First-principles data

r2SCAN gives an O atom (bonded to 1 In and 2 Ga; 2.93 Å from the defect) at an O vacancy (charge +2; the missing O was bonded to 3 In; nearest metals In at 2.3 Å, In at 2.4 Å, In at 3.0 Å, Ga at 3.5 Å and In at 3.6 Å) in low-density amorphous structure of InGaZnO₄ at 5.53 grams per cubic centimetre (remark: such values missed their lab check; a learned potential made the glass; includes a lasting rearrangement of the glass) an oxygen-17 quadrupolar coupling C_Q of 4.68 MHz and a quadrupolar asymmetry parameter ηQ of 0.31.